LC-ωPBE gives V_O near the a-SiO<sub>2</sub>/1L-MoS<sub>2</sub> interface (8.0 Å into the amorphous SiO2 from interface 1, total charge 0, reaction: Si-Si + a free H atom → Si• + H-Si, or a bridge of H) (remark: one path at one site in one model; may include a change elsewhere in the stack; not checked against measurements) an IS energy w.r.t. neutral site + H atom at infinite separation of 0.15 eV, a transition-state energy with respect to the separated neutral site and free H atom of 0.22 eV and a final-state energy vs. neutral site plus a gas-phase H atom of -1.54 eV.
r²SCAN+rVV10 predicts that near-interface V_O for SiO<sub>2</sub> on the polar c-plane faces of 4H-SiC (3.5 Å into the amorphous SiO2 from interface 1, the Si face, (0001), of 4H-SiC against SiO2, total charge 0, reaction: Si-Si + a free H atom → Si• + H-Si, or a bridge of H) (remark: one path at one site in one model; the start is hardly a minimum; the reactants have a lower arrangement; not checked against measurements) has an IS energy w.r.t. neutral site + H atom at infinite separation of 0.16 eV.